Calculated properties

The band of the bend of CH bonded to two C and Hf (mixed with the C-C stretch of CH bonded to two C and Hf; the 4th highest in wavenumber of 6 such; 2 modes per cell) at the reacting site after the step HfCp(NMe2)3 → Hf(C5H5)(NMe2)2* + NMe2* on Si(100)-p(2×2) (clean, buckled dimers) (lateral cell size 1.2 nm²) was studied in r²SCAN+rVV10 (remark: the product may have lower forms), where its weight of the assigned motion in the band equals 48 %. The band of the antisymmetric In-C stretch of CH3 bonded to In (mixed with the bend of OH bonded to In and Si; one mode per cell) at the reacting site after the step O-SiMe3* + InMe3 → O-InMe2* + SiMe4 (earlier: SiMe3(NMe2) binds at O-H and loses NMe2 as HNMe2) on α-cristobalite SiO2(101) surface with 4.9 single silanol groups per nm² (lateral cell size 1.6 nm²) was studied in r²SCAN+rVV10 (remark: the product may have lower forms; less sure, as it couples to atoms that were held), where its weight of the assigned motion in the band equals 63 %.